Computed values

* alpha-quartz GeO2 (space group P3121), Mo on Ge's site: DD-RSH-CAM classical barrier for nonradiative electron capture in the +2 charge state 2.11 eV